Calculated properties

SrInP, (100) film, about 7 Å thick (on the ordered crystal's own axes)
functional: DFT-r2SCAN
work function: 3.7 eV

VMnAl<sub>2</sub>(110) surface (No. 216), 8.3 Å film
functional: DFT-HSE06
remark: doubtful
work function: 4.4 eV